First-principles data

scalar-relativistic r2SCAN run on neutral Br atom interacting with a neutral Pd atom in vacuum, ΔE = E_pair − ΣE_atom, lowest electronic state identified (remark: not checked against measurements) finished: interatomic potential energy U(r) at r = 1.3 Å = 42.39 eV, interatomic potential energy U(r) at r = 1.4 Å = 25.88 eV, interatomic potential energy U(r) at r = 1.5 Å = 15.28 eV, interatomic potential energy U(r) at r = 1.6 Å = 8.417 eV, interatomic potential energy U(r) at r = 1.8 Å = 1.146 eV, interatomic potential energy U(r) at r = 2 Å = -1.707 eV
scalar-relativistic PBE0 run on neutral La atom interacting with a neutral Bi atom in vacuum, ΔE = E_pair − ΣE_atom, lowest electronic state identified (remark: not checked against measurements; lacks spin-orbit coupling, which matters here) finished: interatomic potential energy U(r) at r = 2 Å = 7.739 eV, interatomic potential energy U(r) at r = 2.2 Å = 1.901 eV, interatomic potential energy U(r) at r = 2.4 Å = -1.090 eV, interatomic potential energy U(r) at r = 2.6 Å = -2.330 eV
scalar-relativistic CCSD(T) run on neutral Ge atom interacting with a neutral Hf atom in vacuum, ΔE = E_pair − ΣE_atom, lowest electronic state identified (remark: not checked against measurements; lacks spin-orbit coupling, which matters here; less sure, as one determinant describes the pair poorly) finished: interatomic potential energy U(r) at r = 1.6 Å = 10.99 eV, interatomic potential energy U(r) at r = 2 Å = -0.762 eV
scalar-relativistic LDA run on neutral Li atom interacting with a neutral Xe atom in vacuum, ΔE = E_pair − ΣE_atom, lowest electronic state identified (remark: not checked against measurements) finished: interatomic potential energy U(r) at r = 0.8 Å = 95.89 eV, interatomic potential energy U(r) at r = 0.9 Å = 64.79 eV, interatomic potential energy U(r) at r = 1 Å = 45.39 eV, interatomic potential energy U(r) at r = 1.1 Å = 32.49 eV, interatomic potential energy U(r) at r = 1.2 Å = 23.40 eV, interatomic potential energy U(r) at r = 1.3 Å = 16.80 eV
scalar-relativistic r2SCAN run on neutral P atom interacting with a neutral Sr atom in vacuum, ΔE = E_pair − ΣE_atom, lowest electronic state identified (remark: not checked against measurements) finished: interatomic potential energy U(r) at r = 0.2 Å = 10581.8 eV, interatomic potential energy U(r) at r = 0.25 Å = 6503.5 eV, interatomic potential energy U(r) at r = 0.3 Å = 4235.5 eV, interatomic potential energy U(r) at r = 0.35 Å = 2913.5 eV, interatomic potential energy U(r) at r = 0.4 Å = 2100.0 eV, interatomic potential energy U(r) at r = 0.45 Å = 1552.6 eV
scalar-relativistic r2SCAN run on neutral Ca atom interacting with a neutral W atom in vacuum, ΔE = E_pair − ΣE_atom, lowest electronic state identified (remark: not checked against measurements) finished: interatomic potential energy U(r) at r = 0.3 Å = 8435.3 eV, interatomic potential energy U(r) at r = 0.35 Å = 5630.7 eV, interatomic potential energy U(r) at r = 0.4 Å = 3865.4 eV, interatomic potential energy U(r) at r = 0.45 Å = 2703.7 eV, interatomic potential energy U(r) at r = 0.5 Å = 1937.3 eV, interatomic potential energy U(r) at r = 0.6 Å = 1066.3 eV
scalar-relativistic MP2 run on an isolated pair of neutral Al and V atoms, lowest electronic state found, relative to the separate atoms (remark: not checked against measurements) finished: interatomic potential energy U(r) at r = 1 Å = 67.23 eV, interatomic potential energy U(r) at r = 1.1 Å = 41.41 eV, interatomic potential energy U(r) at r = 1.2 Å = 26.19 eV, interatomic potential energy U(r) at r = 1.3 Å = 16.94 eV, interatomic potential energy U(r) at r = 1.4 Å = 10.66 eV, interatomic potential energy U(r) at r = 1.5 Å = 7.543 eV
scalar-relativistic MP2 run on an isolated pair of neutral Mg and As atoms, lowest electronic state found, relative to the separate atoms (remark: not checked against measurements) finished: interatomic potential energy U(r) at r = 2 Å = 0.930 eV, interatomic potential energy U(r) at r = 2.4 Å = -0.284 eV
scalar-relativistic Hartree-Fock run on an isolated pair of neutral Na and Tl atoms, lowest electronic state found, relative to the separate atoms (remark: not checked against measurements) finished: interatomic potential energy U(r) at r = 0.25 Å = 8509.1 eV, interatomic potential energy U(r) at r = 0.3 Å = 5469.5 eV, interatomic potential energy U(r) at r = 0.35 Å = 3696.7 eV, interatomic potential energy U(r) at r = 0.4 Å = 2594.0 eV, interatomic potential energy U(r) at r = 0.45 Å = 1864.4 eV, interatomic potential energy U(r) at r = 0.5 Å = 1361.8 eV
scalar-relativistic CCSD(T) run on an isolated pair of neutral Mg and Pb atoms, lowest electronic state found, relative to the separate atoms (remark: not checked against measurements) finished: interatomic potential energy U(r) at r = 0.35 Å = 4049.4 eV, interatomic potential energy U(r) at r = 0.4 Å = 2837.9 eV, interatomic potential energy U(r) at r = 0.45 Å = 2033.1 eV, interatomic potential energy U(r) at r = 0.6 Å = 831.3 eV
scalar-relativistic LDA run on neutral V atom interacting with a neutral Ga atom in vacuum, ΔE = E_pair − ΣE_atom, lowest electronic state identified (remark: not checked against measurements) finished: interatomic potential energy U(r) at r = 2 Å = -1.346 eV, interatomic potential energy U(r) at r = 2.2 Å = -2.201 eV
scalar-relativistic ωB97M-V run on neutral Xe atom interacting with a neutral Au atom in vacuum, ΔE = E_pair − ΣE_atom, lowest electronic state identified (remark: not checked against measurements) finished: interatomic potential energy U(r) at r = 0.9 Å = 565.8 eV, interatomic potential energy U(r) at r = 1 Å = 358.6 eV, interatomic potential energy U(r) at r = 1.1 Å = 228.7 eV, interatomic potential energy U(r) at r = 1.2 Å = 147.2 eV, interatomic potential energy U(r) at r = 1.3 Å = 95.76 eV, interatomic potential energy U(r) at r = 1.4 Å = 62.83 eV
scalar-relativistic r2SCAN run on an isolated pair of neutral Zn and Se atoms, lowest electronic state found, relative to the separate atoms (remark: not checked against measurements) finished: interatomic potential energy U(r) at r = 0.6 Å = 899.1 eV, interatomic potential energy U(r) at r = 0.7 Å = 527.0 eV, interatomic potential energy U(r) at r = 0.8 Å = 296.9 eV, interatomic potential energy U(r) at r = 0.9 Å = 170.8 eV, interatomic potential energy U(r) at r = 1 Å = 102.0 eV, interatomic potential energy U(r) at r = 1.1 Å = 62.60 eV
scalar-relativistic Hartree-Fock run on neutral Zr atom interacting with a neutral Pd atom in vacuum, ΔE = E_pair − ΣE_atom, lowest electronic state identified (remark: not checked against measurements) finished: interatomic potential energy U(r) at r = 0.7 Å = 908.0 eV, interatomic potential energy U(r) at r = 0.8 Å = 539.2 eV, interatomic potential energy U(r) at r = 0.9 Å = 318.8 eV, interatomic potential energy U(r) at r = 1 Å = 192.0 eV, interatomic potential energy U(r) at r = 1.1 Å = 118.2 eV, interatomic potential energy U(r) at r = 1.2 Å = 73.55 eV
scalar-relativistic Hartree-Fock run on neutral Ar atom interacting with a neutral Cr atom in vacuum, ΔE = E_pair − ΣE_atom, lowest electronic state identified (remark: not checked against measurements) finished: interatomic potential energy U(r) at r = 0.2 Å = 8303.1 eV, interatomic potential energy U(r) at r = 0.25 Å = 5265.5 eV, interatomic potential energy U(r) at r = 0.3 Å = 3453.9 eV, interatomic potential energy U(r) at r = 0.35 Å = 2357.7 eV, interatomic potential energy U(r) at r = 0.4 Å = 1654.6 eV, interatomic potential energy U(r) at r = 0.45 Å = 1192.3 eV
scalar-relativistic LDA run on neutral Si atom interacting with a neutral Co atom in vacuum, ΔE = E_pair − ΣE_atom, lowest electronic state identified (remark: not checked against measurements) finished: interatomic potential energy U(r) at r = 0.2 Å = 7223.3 eV, interatomic potential energy U(r) at r = 0.25 Å = 4598.8 eV, interatomic potential energy U(r) at r = 0.3 Å = 3001.8 eV, interatomic potential energy U(r) at r = 0.35 Å = 2026.9 eV, interatomic potential energy U(r) at r = 0.4 Å = 1415.3 eV, interatomic potential energy U(r) at r = 0.45 Å = 1014.2 eV